DFT results

crystal  symmetry  method  remark  elastic Debye temperature [K]
HfGeO4  Fmmm  MACE-MPA-0 (machine-learned potential)  -  211.2
In6AsP2Sb3  P31m  PBE  doubtful: the k-mesh, or the interpolation on it, may be too coarse  216.7
hexagonal ordered Ta1.5Nb0.5VN3  P-6  PET-OMat-S (machine-learned potential)  -  572.4
rhombohedral ordered Na0.5Li0.5Ta0.5Nb0.5O3  R3  MACE-MPA-0 (machine-learned potential)  -  460.7
orthorhombic SnWO5  Pmc2_1  LDA  -  460.8
CsPbBr2Cl  P4/mmm  PET-OMAD-S (machine-learned potential)  -  127.9
SnSi  F-43m  PBE  -  317.8
monoclinic ordered In0.6Al0.4P0.2As0.8  Cm  PET-OMat-S (machine-learned potential)  -  290.7
orthorhombic TaW3Mo  Fmm2  PBEsol  -  363.7
trigonal AuCuSb2  P-3m1  PBE  -  174.7
monoclinic ordered Rb0.25Na0.75LiO  Pm  SevenNet-0 (machine-learned potential)  -  362.9
triclinic Zn3InAl6  P1  MACE-MPA-0 (machine-learned potential)  -  209.4
orthorhombic PdPt5Ge3  Amm2  PBEsol  -  223.5
Pb4Se3S  Pm-3m  PET-OMat-S (machine-learned potential)  -  187.8
monoclinic Sn2PbSiGe4  Pm  GFN1-xTB (tight binding)  -  215.5
AlGa3Sb2As2  Fmm2  PBE  doubtful  257.6
hexagonal HfMoN2  P-6m2  PBE  -  592.3
rhombohedral LiAgTa2O6  R32  MACE-MPA-0 (machine-learned potential)  -  460.9
monoclinic ordered Hf0.5Zr0.5GeO4  P2  PBEsol  -  428.4
orthorhombic ordered CdS0.25Te0.75  Pmm2  LDA  -  175.2
Cu3Pt  Pm-3m  revPBE  -  285.1
rhombohedral ordered InP0.5Sb0.5  R-3m  PBE  -  206.0
orthorhombic ordered In0.2Al0.8Sb  Imm2  PET-OMat-S (machine-learned potential)  -  251.4
hexagonal TiNbN2  P-6m2  PBEsol  -  795.8
orthorhombic Li2CuAuO2  Fmmm  SevenNet-0 (machine-learned potential)  -  289.6
cubic ordered Si0.375Ge0.625  P-43m  PBEsol  -  423.0
cubic ordered CdSe0.75S0.25  P-43m  PET-OMAD-S+D3(BJ) (machine-learned potential)  -  174.6
monoclinic RuCoIrNiSi8  P2/m  PET-OMat-S (machine-learned potential)  -  344.3
tetragonal ordered Mg2Si0.5Ge0.5  P4/mmm  PBE  -  482.2
KNaH2  P4/mmm  PBE  -  381.2
tetragonal ordered Ta0.5Nb0.5Te4  P422  PET-MAD-S 1.6 (machine-learned potential)  -  174.5
orthorhombic Cu4Mn2SnPtS8  Amm2  MACE-MPA-0 (machine-learned potential)  -  232.0